First-principles data

According to r2SCAN, rhombohedral elemental antimony ((0001) in-plane biaxial strain of +2%, no out-of-plane cell relaxation) has a direction-averaged Drude plasma frequency of 2.343 eV, an ω_p (basal plane) of 2.667 eV, an intraband plasma energy for polarisation parallel to the c axis of 1.497 eV, an orientationally averaged ρλ figure of merit of 85.20 10⁻¹⁶ Ω m², an ab-plane ρ × λ of 67.81 10⁻¹⁶ Ω m² and a product of resistivity and electron mean free path along the c direction of 174.9 10⁻¹⁶ Ω m².